LaPt2Zn2 [P4/mmm] was studied in DFT (PBEsol), where its lowest optical phonon at the zone centre (negative if imaginary) equals 73.56 cm⁻¹.